HSE06 (partly with r²SCAN force constants) + T-matrix and Boltzmann transport gives C at an interstitial site in β-Si3N4 (defects of charge -2 at 1×10²⁰ cm⁻³, no scattering by free electrons or holes, mean over crystal directions) (remark: the same calculation in r2SCAN missed its lab check on dopants that give free carriers; the defect's scattering is probably a little low; this method makes the pure crystal's conductivity far too high) a lattice thermal conductivity at 300 K (with only the defect's force-constant change, as if it had no mass) of 89.7 W/(m K).
r2SCAN gives a substitutional In impurity at the Si site in TaSi2 (P6222, #180) (remark: not checked against measurements) a solution energy (against bulk In and bulk Si) of 1.87 eV.
HSE06 ΔSCF on r²SCAN geometries predicts that the nearest metal to an H on metal at an O vacancy holding one H (charge -1; with two electrons trapped on metals) in amorphous In-Ga-O with In:Ga = 1:1 (remark: not checked against measurements; a learned potential made the glass; without the cell's charged background, about 0.2 eV higher per unit of positive charge; some sites may ionize in a larger cell; some sites aren't minima in HSE06; some sites include a lasting rearrangement of the glass; most sites are probably less stable than at charge +1) has a core-level Ga 2p binding-energy shift (relative to its element's mean in the defect-free film, mean over 18 sites where that is Ga) of -0.14 eV, a core-level Ga 2p binding-energy shift (relative to its element's mean in the defect-free film, lowest of 18 sites where that is Ga) of -0.78 eV, a core-level Ga 2p binding-energy shift (relative to its element's mean in the defect-free film, highest of 18 sites where that is Ga) of 0.69 eV, a core-level Ga 2p binding-energy shift (relative to its element's mean in the defect-free film, mean over the 14 sites where it's bonded to 3 O and 1 H) of -0.12 eV and a core-level Ga 2p binding-energy shift (relative to its element's mean in the defect-free film, mean over the 4 sites where it's bonded to 4 O and 1 H) of -0.18 eV.
HSE06 on r²SCAN geometries gives a Ga atom (bonded to 4 O; to 5 O without the defect; 3.70 Å from the defect) at interstitial H (charge -1; as a hydroxyl; nearest metals Ga at 2.3 Å, Zn at 2.5 Å, Zn at 2.8 Å, Ga at 2.9 Å and In at 2.9 Å) in In-Ga-Zn oxide (amorphous, 2:3:1 metal atomic ratio) (remark: such values missed their lab check; a learned potential made the glass; it may ionize in a larger cell; metals trap two of the electrons, and in HSE06 such forms are almost never as stable as charge +1) a quadrupole coupling C_Q of ⁷¹Ga of -25.9 MHz.